First-principles data

r2SCAN-D4//ωB97X-D3(BJ) gives H⁺ fragment ion production via e⁻ + SiHI → SiI + H⁺ + 2e⁻ in the gas phase (remark: not checked against measurements) a thermochemical reaction threshold ΔE(0 K) of 16.51 eV.
B2GP-PLYP-D3(BJ)//ωB97X-D3(BJ) gives the gas-phase ion-pair formation e⁻ + Ir(C5Me5)(CO) → Ir(CO)⁻ + C5Me5⁺ + e⁻ (remark: not checked against measurements; a ground state's spin is unsure) a thermochemical reaction threshold ΔE(0 K) of 8.75 eV.
ωB97M-V//ωB97X-D3(BJ) predicts that the gas-phase dissociative electron attachment e⁻ + TeH(SiMe3) → Te(SiMe3) + H⁻ (remark: not checked against measurements) has a thermochemical reaction threshold ΔE(0 K) of 1.95 eV.
r2SCAN-D4//ωB97X-D3(BJ) gives the gas-phase dissociative ionization e⁻ + AlH(vinyl) → AlH + C2H3⁺ + 2 e⁻ (remark: not checked against measurements) a thermochemical reaction threshold ΔE(0 K) of 11.21 eV.
ωB97M-V//ωB97X-D3(BJ) predicts that gas-phase negative ion formation via e⁻ + SnCl2(OH) → SnCl(OH)⁻ + Cl (remark: not checked against measurements) has a thermochemical reaction threshold ΔE(0 K) of 0.71 eV.
ωB97M-V//ωB97X-D3(BJ) predicts that the gas-phase dissociative ionization e⁻ + c-C4HF7 → c-C4F7⁺ + H + 2 e⁻ (parent molecule: heptafluorocyclobutane) has a thermochemical reaction threshold ΔE(0 K) of 14.26 eV.
r2SCAN-D4//ωB97X-D3(BJ) gives the gas-phase ion-pair formation e⁻ + Si(iBu)Cl3 → SiCl3⁻ + iBu⁺ (rearranged) + e⁻ (remark: not checked against measurements) a thermochemical reaction threshold ΔE(0 K) of 7.31 eV.
CCSD(T)//ωB97X-D3(BJ) predicts that the gas-phase ion-pair formation e⁻ + BBr3(SMe2) → BBr2(SMe2)⁺ + Br⁻ + e⁻ (remark: not checked against measurements) has a thermochemical reaction threshold ΔE(0 K) of 6.33 eV.